Simulation summary

V_O + S near the interface of a-Al₂O₃ on a-InGaZnO₄, 0.2 Å from interface 1 on the amorphous InGaZnO₄ side / r2SCAN meta-GGA (remark: one site in one model; one charge is only metastable; the glass itself may hold the carrier; the same calculation in HSE06 missed its lab check) / thermodynamic transition level ε(+2/+1) relative to the valence band maximum of amorphous InGaZnO₄ 1.75 eV
a Ga vacancy with added H near the interface of amorphous SiO2 on amorphous InGaZnO4, 2.6 Å into the amorphous InGaZnO4 from interface 1 / HISS (remark: one site in one model; the same calculation in HSE06 missed its lab check) / thermodynamic transition level ε(+1/0) relative to the valence band maximum of amorphous InGaZnO₄ 1.78 eV